[r²SCAN] C49 zirconium disilicide, 10 GPa: DOS near EF (about ±0.2 eV) = 0.186 states/eV per atom
[TASK] Mg6Te5Se (C2/m), -3.6% uniaxial strain along [010], other dimensions held: calculated VBM–CBM gap = 2.10 eV